Simulation summary

We ran r2SCAN+rVV10 on a free-standing (110) slab of cubic (Fm-3m) HfO₂ with 8 cation layers (with 3 adsorbed H₂O per face in a 36 Å² surface unit cell) (remark: not checked against measurements; the film left that phase as it relaxed, and what it became depends on the search; some molecules are loosely bound and turn easily; sensitive to the arrangement of H) and found that its avg. O bond length (O CN = 3, higher-E_vac side) is 2.06 Å, its mean net atomic charge from Bader analysis for oxygen bonded to 3 cations at the surface with the higher vacuum energy level is -1.31 e, its mean bond length of OH with 1 nearest-neighbour cation at the face of higher vacuum energy is 2.00 Å, its ⟨q_Bader⟩ for OH coordinated by 1 cation on the higher-E_vac surface is -0.67 e, its average bond length d of OH with 2 cation neighbors on the higher-vacuum-level side is 2.17 Å and its average partial charge (Bader) on OH attached to 2 cations on the face where the vacuum level is higher is -0.69 e.